First-principles data

| Formula | System | Functional | Reflectance R at λ = 705 nm [%] | Negative of the ratio of the real to the imaginary part of the permittivity at 705 nm | CIELAB L* | a* (+ red, − green) | b* | CIELAB chroma |
|---|---|---|---|---|---|---|---|---|
| 1T-zirconium ditelluride | wavelength: 705, thickness: 10 | r²SCAN+D4 | 54 | 0.32 | 66 | 13 | 17 | 21 |